- amorphous Al$_2$SiO$_5$ network, one triplet O2 molecule, passing through a ring of 3 Al, 4 Si and 7 O at one cell's bottleneck, centered 1.56 Å from the nearest atom of the glass before gas insertion, closest approach O to O 2.28 Å: PBE0-D3(BJ) on r2SCAN+rVV10 geometries (remark: not checked against measurements; a learned potential made the glass; bonds of the glass change; the search can miss sites where the gas takes an electron or reacts; counted from a lower form of the glass) energy barrier for diffusion along the easiest path through the glass (highest point minus lowest-energy site) 2.07 eV